With HSE06, we obtain for amorphous In-Ga-Zn oxide (In:Ga:Zn = 2:2:1) (remark: a learned potential made the glass) a fraction of the lowest unoccupied orbital localized on In of 26 %, a fraction of the lowest unoccupied orbital localized on Ga of 14 %, a fraction of the lowest unoccupied orbital localized on Zn of 8 % and a fraction of the lowest unoccupied orbital localized on O of 52 %.

With HSE06, we obtain for amorphous In-Mg-O (In:Mg = 5:1) (remark: a learned potential made the glass; not checked against measurements) a fraction of the lowest unoccupied orbital localized on In of 43 %, a fraction of the lowest unoccupied orbital localized on Mg of 4 % and a fraction of the lowest unoccupied orbital localized on O of 53 %.

With HSE06, we obtain for amorphous In-Ga-O (In:Ga = 1:2) (remark: a learned potential made the glass) a fraction of the lowest unoccupied orbital localized on In of 23 %, a fraction of the lowest unoccupied orbital localized on Ga of 24 % and a fraction of the lowest unoccupied orbital localized on O of 53 %.

Calculations on amorphous In-Nb-O (In:Nb = 5:1) with HSE06 (remark: a learned potential made the glass; not checked against measurements) yield a fraction of the lowest unoccupied orbital localized on In of 43 %, a fraction of the lowest unoccupied orbital localized on Nb of 2 % and a fraction of the lowest unoccupied orbital localized on O of 55 %.

With HSE06, we obtain for amorphous In-Ga-Sn-O (In:Ga:Sn = 4:1:1) (remark: a learned potential made the glass; not checked against measurements) a fraction of the lowest unoccupied orbital localized on In of 35 %, a fraction of the lowest unoccupied orbital localized on Ga of 5 %, a fraction of the lowest unoccupied orbital localized on Sn of 7 % and a fraction of the lowest unoccupied orbital localized on O of 53 %.